DFT results

Q: What does a mean-field microkinetic model on RPBE//rev-vdW-DF2 (worse than guessing on published processes) give for WCl$_{6}$/SiH$_{4}$ thermal ALD of WSi$_{2}$ (WCl$_{6}$ dosed first) on Si-terminated t-WSi$_{2}$(112) (t = tetragonal) (doses: 10 Pa for 2 s then 100 Pa for 10 s, with 5 s purges) (remark: this model missed its lab check; some by-products' volatility is assumed; saturation is unsure, as dense layers rebuild the surface; etching; that may be false, as this functional puts deposition too far uphill; etching may be this functional's error)?
A: The net Si GPC at 400 °C is -4.2 atoms/nm² and the net W GPC at 400 °C is -2.1 atoms/nm².

Task: estimate the a mean-field microkinetic model on rev-vdW-DF2 (worse than guessing on published processes) result for the Ti(C$_{6}$H$_{6}$)$_{2}$/purge/SiH$_{2}$Cl$_{2}$/purge sequence for thermal TiSi$_{2}$ ALD on C54-TiSi$_{2}$(111) with Si termination (doses: 10 Pa for 2 s then 100 Pa for 10 s, with 5 s purges) (remark: this model missed its lab check; the model has no sink for the precursor's carbon, so any that stays limits growth; saturation is unsure, as dense layers rebuild the surface; no growth of TiSi2, with solid C favoured; that may be false, as this functional puts deposition too far uphill).
Answer: net Si GPC at 400 °C 0.00 atoms/nm² and net Ti GPC at 400 °C 0.00 atoms/nm²

Task: estimate the a mean-field microkinetic model on r²SCAN+rVV10//rev-vdW-DF2 (worse than guessing on published processes) result for TaSi$_{2}$ thermal ALD with alternating Ta(CH$_{3}$)$_{3}$Cl$_{2}$ and SiH$_{2}$I$_{2}$ pulses, Ta(CH$_{3}$)$_{3}$Cl$_{2}$ first, on Si-terminated TaSi$_{2}$(10$\bar{1}$2) (doses: 10 Pa for 2 s then 100 Pa for 10 s, with 5 s purges) (remark: this model missed its lab check; the model has no sink for the precursor's carbon, so any that stays limits growth; some by-products' volatility is assumed; saturation is unsure, as dense layers rebuild the surface; no growth of TaSi2, with solid SiC favoured; that may be false, as this functional puts deposition too far uphill).
Answer: net Si GPC at 200 °C 0.067 atoms/nm² and net Ta GPC at 200 °C 0.034 atoms/nm²